{"compound": "Y2PtAg", "space_group": "P4/mmm", "method": "PBEsol", "remark": "without LO-TO splitting", "highest-frequency Γ mode without LO–TO splitting [cm-1]": 184}
{"compound": "Sr2ZnO3", "space_group": "C2/c", "system": "Al replacing Zn, on 1 of 4 sublattice sites", "method": "r2SCAN", "substitution energy [eV]": -1.77}
{"compound": "FeCoPt6Cu8", "space_group": "P-1", "method": "r2SCAN+rVV10", "volume per atom [Å^3/atom]": 13.1}
{"compound": "ilmenite-type ZnSnO3", "system": "Au replacing Zn, on 1 of 8 sublattice sites", "method": "r2SCAN", "lattice constant a [Å]": 5.384, "cell parameter along the c axis [Å]": 14.25, "avg. dopant–NN distance (6 neighbors) [Å]": 2.309, "ΔV/V (per-atom volumes) [%]": 2.579}
{"compound": "HfZr2TiSi8", "space_group": "Amm2", "system": "Nb replacing Zr, on 1 of 8 sublattice sites", "method": "HSE06", "substitution energy [eV]": 0.88}
{"compound": "CaTlTeI", "space_group": "R3m", "system": "sheet, 3 layers", "method": "LDA", "remark": "doubtful", "work function φ [eV]": 5.86}
{"compound": "In7AlSb8", "space_group": "Amm2", "system": "neutral In interstitial, vs. pure elements, 32 atoms/cell", "method": "PBEsol", "remark": "doubtful", "formation energy [eV]": 1.44}
{"compound": "Ti6CN", "space_group": "P-31c", "system": "neutral N interstitial, vs. pure elements, 48 atoms/cell", "method": "PBEsol", "formation energy [eV]": -4.21}
{"compound": "Cr3Se4", "space_group": "P-1", "system": "neutral Se-on-Cr antisite (site 2 of 2), 28-atom cell, Cr-rich", "method": "PBEsol", "formation energy [eV]": 3.04}
{"compound": "TiRuNiAl", "space_group": "F-43m", "system": "neutral missing Ni atom, simulation box of 32 atoms", "method": "mBEEF", "electronic DOS in a window of about ±0.4 eV centered on the Fermi energy [states/eV per atom]": 0.543}
{"compound": "SnGe3Te4", "space_group": "R3m", "system": "Hg replacing Ge, on 1 of 12 sublattice sites", "method": "LAK", "remark": "doubtful: it includes the strain energy of another functional's geometry", "substitution energy [eV]": 0.11}
{"compound": "SrCa2Zn2Si2", "space_group": "R-3m", "method": "HSE12s", "calculated Eg [eV]": 0.00}